Simulation summary

Formula, Space group, Method, E_f [eV atom⁻¹], experiment
AlLaO3, Imma, DFT-PBEsol, -3.42, "La2Al2O6 (R-3c): formation enthalpy -3588 kJ/mol, or -3.7185 eV/atom (298 K)"